DFT results

Platinum hopping between interstitial positions in hexagonal VN (space group P-6m2) was studied in DFT-r2SCAN, where its Bader charge of Pt (in the lowest state) equals 0.08 e, its magnetic moment of Pt (in the lowest state) equals 0 μB, its relaxation volume (in the lowest state) equals 24.7 Å³, its shortest Pt-N distance (in the lowest state) equals 1.98 Å and its shortest Pt-V distance (in the lowest state) equals 2.19 Å.
A surface Pt atom (bonded to 9 Pt, and to Cl of the adsorbate; level with the adsorbate-free surface's top heavy atom; one of 4 alike) beside the adsorbed product of the step TaCl5 → TaCl4* + Cl* on bare Pt(111) (coverage 0.94 per nm²) was studied in r2SCAN on r2SCAN+rVV10 geometries (remark: the program warned about the relaxation's electronic state; the product may have lower forms), where its Bader charge of Pt (ground state) equals 0.05 e, its Bader charge of Pt (with the core hole, counting its charge) equals 0.10 e and its range of the initial-state Pt 4f7/2 shifts over the like atoms (highest less lowest) equals 0.28 eV.
substitutional Pt on the Ta site in amorphous Ta50C25N25 (site-averaged) was studied in DFT-r2SCAN (remark: a learned potential made the glass), where its Bader charge of Pt equals -0.53 e, its Bader volume of Pt equals 19.3 Å³, its magnetic moment of Pt equals 0 μB and its distance from Pt to its nearest atom equals 2.11 Å.
Within DFT-r2SCAN, interstitial Pt in amorphous Ni50Ta50 (geometry-optimized from the largest cavities, site average) (remark: a learned potential made the glass) is found to have a Bader charge of Pt (at the easiest hop's saddle) of -1.44 e, a Bader volume of Pt (at the easiest hop's saddle) of 19.6 Å³, a magnetic moment of Pt (at the easiest hop's saddle) of 0 μB and a distance from Pt to its nearest atom (at the easiest hop's saddle) of 2.44 Å.
Within DFT-r2SCAN, interstitial Pt in amorphous Si2N2O (defect charge +1, energetically preferred site of each cell, arithmetic mean over cells) (remark: a learned potential made the glass; the guest binds to a flaw of the glass in some cells) is found to have a Bader charge of Pt of -0.03 e and a net spin moment of 1 μB.
Within DFT-r2SCAN, vacancy-mediated platinum diffusion in hexagonal HfB2 (space group P6/mmm) (substitutional on the Hf site, paired with V_Hf) is found to have a Bader charge of Pt (at the transition state) of -0.69 e, a magnetic moment of Pt (at the transition state) of 0 μB, a relaxation volume (at the transition state) of 5.6 Å³, a shortest Pt-B distance (at the transition state) of 2.21 Å and a shortest Pt-Hf distance (at the transition state) of 2.68 Å.